Computed values

GGA-PBEsol gives monoclinic YScGa4N6 (#8) an electron effective mass of 0.47 m_e.

GGA-PBE predicts that trigonal MgZnO2 (#156) has an electron effective mass of 0.26 m_e.

mBJ predicts that Sr2HfTiO6 (P4/mmm) (+3% uniaxial strain along [100]) has an electron effective mass of 0.96 m_e.

PBEsol+U predicts that tetragonal Pb2SnTiO6 (#99) has an electron effective mass of 0.50 m_e.

PBE+D3(BJ) predicts that monoclinic WMoSSe3 (#8) (-2.4% isotropic strain within the (100) plane) (remark: doubtful) has an electron effective mass of 0.44 m_e.

r2SCAN+D3(BJ) predicts that trigonal Sn2SSe3 (#164) (at 1.5 GPa) has an electron effective mass of 0.31 m_e.

GLLB-SC gives monoclinic TaVO5 (#10) (+3% biaxial strain in (001), no Poisson relaxation) (remark: doubtful) an electron effective mass of 1.70 m_e.

LDA predicts that NaSbTe2 (R-3m) (+2.4% uniaxial strain along [0001]) has an electron effective mass of 0.13 m_e.

LDA predicts that CsNaClI (R3m) has an electron effective mass of 0.34 m_e.

GGA-PBEsol gives Ga2AlAs3 (P-4m2) (+1.5% biaxial strain in the (110) plane) an electron effective mass of 0.05 m_e.

mBJ predicts that Hf2S3Se (P3m1) (at 8 GPa) has an electron effective mass of 0.54 m_e.

revPBE predicts that cubic perovskite barium zirconate (-2.4% uniaxial deformation along [111]) has an electron effective mass of 0.49 m_e.